Calculated properties

[r2SCAN+rVV10] film of Al (111) on TaN (10-10) [P-6m2]: interface separation energy = 1.89 J m⁻², minimum interfacial distance = 1.93 Å, CPD = -1.31 eV
[r2SCAN+rVV10] film of cubic HfO2 (110) on GaSb (110): interface separation energy = 0.966 J m⁻², minimum interfacial distance = 1.83 Å, dipole potential step across the interface = -1.58 eV